Simulation summary

AlGa₆PSb₆ (Imm2), (001) in-plane biaxial strain of -1% by HSE06 hybrid DFT => calculated smallest direct gap 0.969 eV, hole mass (harmonic mean over directions) 0.194 m_e, energy relative to the unstrained cell 1.733 meV/atom, mean in-plane stress, positive in tension -1.022 GPa
cubic SnK₂Cl₆, uniaxial [110] strain of -2.25% by PBE0 => calculated smallest direct gap 4.418 eV